Relaxed structures from a DFT study of the reaction N2H4* → NH2NH* + H* on Ir(111) precovered with 7.8 CO per nm²

They can include metastable forms and reference structures, such as a clean host or a free molecule. Learned potentials proposed many of the starting structures, and made any amorphous part.

A slab (C8Ir96O8), relaxed in rev-vdW-DF2 with the first 64 atoms held:
112
Lattice="10.9144 0 0 -5.4572 9.4522 0 0 0 27.5" pbc="T T F"
Ir 1.364 0.788 6
Ir 4.093 0.788 6
Ir 6.822 0.788 6
Ir 9.55 0.788 6
Ir 0 3.151 6
Ir 2.729 3.151 6
Ir 5.457 3.151 6
Ir 8.186 3.151 6
Ir -1.364 5.514 6
Ir 1.364 5.514 6
Ir 4.093 5.514 6
Ir 6.822 5.514 6
Ir -2.729 7.877 6
Ir 0 7.877 6
Ir 2.729 7.877 6
Ir 5.457 7.877 6
Ir 0 0 8.228
Ir 2.729 0 8.228
Ir 5.457 0 8.228
Ir 8.186 0 8.228
Ir -1.364 2.363 8.228
Ir 1.364 2.363 8.228
Ir 4.093 2.363 8.228
Ir 6.822 2.363 8.228
Ir -2.729 4.726 8.228
Ir 0 4.726 8.228
Ir 2.729 4.726 8.228
Ir 5.457 4.726 8.228
Ir -4.093 7.089 8.228
Ir -1.364 7.089 8.228
Ir 1.364 7.089 8.228
Ir 4.093 7.089 8.228
Ir 0 1.575 10.456
Ir 2.729 1.575 10.456
Ir 5.457 1.575 10.456
Ir 8.186 1.575 10.456
Ir -1.364 3.938 10.456
Ir 1.364 3.938 10.456
Ir 4.093 3.938 10.456
Ir 6.822 3.938 10.456
Ir -2.729 6.301 10.456
Ir 0 6.301 10.456
Ir 2.729 6.301 10.456
Ir 5.457 6.301 10.456
Ir -4.093 8.665 10.456
Ir -1.364 8.665 10.456
Ir 1.364 8.665 10.456
Ir 4.093 8.665 10.456
Ir 1.364 0.788 12.684
Ir 4.093 0.788 12.684
Ir 6.822 0.788 12.684
Ir 9.55 0.788 12.684
Ir 0 3.151 12.684
Ir 2.729 3.151 12.684
Ir 5.457 3.151 12.684
Ir 8.186 3.151 12.684
Ir -1.364 5.514 12.684
Ir 1.364 5.514 12.684
Ir 4.093 5.514 12.684
Ir 6.822 5.514 12.684
Ir -2.729 7.877 12.684
Ir 0 7.877 12.684
Ir 2.729 7.877 12.684
Ir 5.457 7.877 12.684
Ir 0.013 0.013 14.891
Ir 2.746 0.012 14.91
Ir 8.168 0 14.891
Ir 1.373 2.344 14.913
Ir 4.104 2.357 14.95
Ir 6.805 2.368 14.911
Ir 9.544 2.351 14.883
Ir 0.008 4.72 14.883
Ir 2.749 4.709 14.89
Ir 8.17 4.718 14.884
Ir -1.363 7.104 14.882
Ir 1.371 7.106 14.888
Ir 4.104 7.077 14.886
Ir 6.82 7.083 14.888
Ir 5.462 4.719 14.96
Ir -0.005 9.45 14.956
Ir 8.2 1.562 17.032
Ir -1.33 3.961 17.042
Ir 1.337 3.964 17.042
Ir -2.7 6.287 17.028
Ir 0.011 6.264 17.037
Ir 2.72 6.289 17.038
Ir -4.095 8.658 17.032
Ir 4.109 8.668 17.024
Ir 5.49 1.565 17.244
Ir -0.045 1.579 17.305
Ir 2.695 1.565 17.266
Ir 6.895 3.949 17.291
Ir 4.061 3.97 17.265
Ir 5.471 6.358 17.3
Ir -1.375 8.595 17.293
Ir 1.424 8.615 17.302
C 2.562 1.49 19.107
C 5.598 1.522 19.091
C -0.398 1.586 19.119
C 7.222 4.037 19.11
C 3.916 4.148 19.102
C 5.536 6.714 19.114
C -1.481 8.253 19.108
C 1.715 8.395 19.115
O 5.661 1.488 20.245
O -0.653 1.593 20.246
O 7.434 4.115 20.244
O 3.835 4.27 20.249
O 5.588 6.952 20.244
O -1.537 8.02 20.239
O 1.91 8.242 20.244
O 2.475 1.434 20.258
